Computed values

formula; symmetry; case; functional; remark; substitution energy [eV]
La₇Bi₂SbN₂; #139; arsenic-for-bismuth substitution, 1/4 substitution; PBEsol; -; -0.16
In₃Ga₄AlSb₈; #6; selenium-for-antimony substitution (site 1 of 8), 1/16 substitution; HSE06; doubtful: it includes the strain energy of another functional's geometry; 0.02
LaPtCu4; P-6m2; Ag substituting for Pt, 1 in 6; HSE06; -; 1.71
ordered In₀.₆₂₅Ga₀.₃₇₅P; #1; tin-for-indium substitution (site 1 of 5), 1/10 substitution; BEEF-vdW; doubtful: it includes the strain energy of another functional's geometry; 1.11